{"formula": "HfZr₄N₆ (hafnium zirconium nitride)", "sg": "#63", "case": "single fluorine impurity atom", "xc": "DFT (r2SCAN)", "enthalpy of solution of F substituting for N [eV]": -3.32, "N-site substitutional solution enthalpy of F at solute saturation [eV]": 1.29, "F_N defect relaxation volume ΔV_rel [Å³]": 2.3}
{"formula": "antifluorite Li₂Se", "case": "H at an interstitial site (Hᵢ)", "xc": "the study of a defect (r²SCAN, against HSE06's band edges)", "ΔHf of the defect at EF = E_VBM + Eg/2 in its most favorable growth limit [eV]": 2.41}
{"formula": "Mg3ZnSe4", "sg": "I-42m", "xc": "hybrid DFT (HSE06)", "computed band-gap energy [eV]": 3.3}
{"formula": "CaGa2Sb2O7", "sg": "R32", "xc": "derived from a search for surface states (r²SCAN)", "bulk bandgap retention at the surface with a semilocal functional [%]": 100}